Task: estimate the r2SCAN meta-GGA result for BeGa2O4 in P2_1/m, no. 11.
Answer: electronic contribution to the dielectric constant 3.15, minimum optical phonon frequency at q = 0 79 cm-1 and highest zone-centre vibrational frequency including the LO shift 916 cm-1

Q: What does r2SCAN meta-GGA give for Li3TlCl6 in C2/m, no. 12?
A: The electronic contribution to the dielectric constant is 3.43.

Task: estimate the r2SCAN meta-GGA result for LiLuHfTe4 in P2/m, no. 10.
Answer: electronic contribution to the dielectric constant 10.61, wavenumber of the softest optical phonon 55 cm-1, highest zone-centre vibrational frequency including the LO shift 293 cm-1, maximum principal refractive index n_max 3.61 and max. principal BEC of Hf 8.34 e

Q: What does r2SCAN meta-GGA give for CsCdAuSe2 in Cmme, no. 67?
A: The electronic contribution to the dielectric constant is 5.33.

Q: What does r2SCAN meta-GGA give for ErSc3O6 in Ia-3, no. 206?
A: The electronic contribution to the dielectric constant is 4.15, the minimum optical phonon frequency at q = 0 is 82 cm-1, the highest zone-centre vibrational frequency including the LO shift is 701 cm-1 and the average frequency ω_avg of the polar lattice vibrations is 279 cm-1.

Task: estimate the r2SCAN meta-GGA result for BeAs2O6 in P-31m, no. 162.
Answer: electronic contribution to the dielectric constant 3.87, minimum optical phonon frequency at q = 0 -250 cm-1 and highest zone-centre vibrational frequency including the LO shift 814 cm-1

Task: estimate the r2SCAN meta-GGA result for Rb3Ca2Cl7 in I4/mmm, no. 139.
Answer: electronic contribution to the dielectric constant 2.45

Q: What does r2SCAN meta-GGA give for RbSbS2 in C2/c, no. 15?
A: The electronic contribution to the dielectric constant is 4.62, the minimum optical phonon frequency at q = 0 is 38 cm-1 and the highest zone-centre vibrational frequency including the LO shift is 350 cm-1.

Task: estimate the r2SCAN meta-GGA result for TlTaI2Cl6 in P-1, no. 2.
Answer: electronic contribution to the dielectric constant 4.35

Q: What does r2SCAN meta-GGA give for yttrium borate (YBO3) in R-3c, no. 167?
A: The electronic contribution to the dielectric constant is 3.18, the minimum optical phonon frequency at q = 0 is 108 cm-1 and the highest zone-centre vibrational frequency including the LO shift is 1371 cm-1.

Q: What does r2SCAN meta-GGA give for potassium cadmium fluoride (KCdF3) in P4/mbm, no. 127?
A: The electronic contribution to the dielectric constant is 2.24, the minimum optical phonon frequency at q = 0 is 31 cm-1 and the highest zone-centre vibrational frequency including the LO shift is 474 cm-1.

Q: What does r2SCAN meta-GGA give for LiBaTeF in P4/nmm, no. 129?
A: The electronic contribution to the dielectric constant is 4.35.

Task: estimate the r2SCAN meta-GGA result for Bi2O2(TeO3) in Aem2, no. 39.
Answer: electronic contribution to the dielectric constant 5.10

Task: estimate the r2SCAN meta-GGA result for Lu2AgCuTe4 in P2/m, no. 10.
Answer: electronic contribution to the dielectric constant 9.85

Task: estimate the r2SCAN meta-GGA result for Li3Sc(BO3)2 in P-3, no. 147.
Answer: electronic contribution to the dielectric constant 2.98, minimum optical phonon frequency at q = 0 152 cm-1, highest zone-centre vibrational frequency including the LO shift 1394 cm-1 and average frequency ω_avg of the polar lattice vibrations 262 cm-1

Q: What does r2SCAN meta-GGA give for ReAsO6 in R-3, no. 148?
A: The electronic contribution to the dielectric constant is 7.14, the wavenumber of the softest optical phonon is 179 cm-1, the highest zone-centre vibrational frequency including the LO shift is 982 cm-1 and the width of the range with a negative dielectric constant within the 770–1250 cm⁻¹ window is 127 cm-1.

Q: What does r2SCAN meta-GGA give for K2TlCl3 in C2/m, no. 12?
A: The electronic contribution to the dielectric constant is 3.25.

Task: estimate the r2SCAN meta-GGA result for lithium hafnium chloride (Li2HfCl6) in C2/m, no. 12.
Answer: electronic contribution to the dielectric constant 3.06

Task: estimate the r2SCAN meta-GGA result for potassium sodium hexafluorosilicate (KNaSiF6) in F-43m, no. 216.
Answer: electronic contribution to the dielectric constant 1.81

Q: What does r2SCAN meta-GGA give for ScP2O6F in I-42d, no. 122?
A: The electronic contribution to the dielectric constant is 2.56, the minimum optical phonon frequency at q = 0 is 62 cm-1 and the highest zone-centre vibrational frequency including the LO shift is 1335 cm-1.

Task: estimate the r2SCAN meta-GGA result for LuAc2GaO6 in Fm-3m, no. 225.
Answer: electronic contribution to the dielectric constant 4.52, minimum optical phonon frequency at q = 0 -204 cm-1 and highest zone-centre vibrational frequency including the LO shift 779 cm-1

Task: estimate the r2SCAN meta-GGA result for Na2TlAgBr4 in P4/mmm, no. 123.
Answer: electronic contribution to the dielectric constant 4.03, wavenumber of the softest optical phonon -35 cm-1 and highest zone-centre vibrational frequency including the LO shift 162 cm-1

Task: estimate the r2SCAN meta-GGA result for KPt2S3 in R-3m, no. 166.
Answer: electronic contribution to the dielectric constant 7.69

Q: What does r2SCAN meta-GGA give for RbBF4 in I41/amd?
A: The electronic contribution to the dielectric constant is 1.77.

Task: estimate the r2SCAN meta-GGA result for K3AlF6 in Fm-3m.
Answer: electronic contribution to the dielectric constant 1.91, wavenumber of the softest optical phonon -83 cm-1 and highest zone-centre vibrational frequency including the LO shift 668 cm-1

Task: estimate the r2SCAN meta-GGA result for Cs2AgNbTe4 in Fddd.
Answer: electronic contribution to the dielectric constant 5.49

Q: What does r2SCAN meta-GGA give for LiBeSb in P63mc?
A: The electronic contribution to the dielectric constant is 11.72, the minimum optical phonon frequency at q = 0 is 96 cm-1, the highest zone-centre vibrational frequency including the LO shift is 460 cm-1 and the average frequency ω_avg of the polar lattice vibrations is 257 cm-1.

Task: estimate the r2SCAN meta-GGA result for CaZrN2 in I41/amd.
Answer: electronic contribution to the dielectric constant 9.75, wavenumber of the softest optical phonon -213 cm-1, highest zone-centre vibrational frequency including the LO shift 639 cm-1, maximum principal refractive index n_max 3.24 and max. principal BEC of Zr 6.13 e

Q: What does DFT (PBEsol) give for NaTh2N3 in Immm, no. 71?
A: The electronic contribution to the dielectric constant is 7.79, the minimum optical phonon frequency at q = 0 is 104 cm-1, the highest zone-centre vibrational frequency including the LO shift is 577 cm-1 and the average frequency ω_avg of the polar lattice vibrations is 173 cm-1.

Q: What does r2SCAN meta-GGA give for Zn2Si2O3(BO3)2 in P2_1, no. 4?
A: The electronic contribution to the dielectric constant is 2.50.

Q: What does r2SCAN meta-GGA give for anti-La2O3-type magnesium nitride?
A: The electronic contribution to the dielectric constant is 5.01, the wavenumber of the softest optical phonon is 207 cm-1 and the highest zone-centre vibrational frequency including the LO shift is 720 cm-1.

Q: What does r2SCAN meta-GGA give for CsKWO4 in Cmcm?
A: The electronic contribution to the dielectric constant is 2.52, the minimum optical phonon frequency at q = 0 is 16 cm-1 and the highest zone-centre vibrational frequency including the LO shift is 941 cm-1.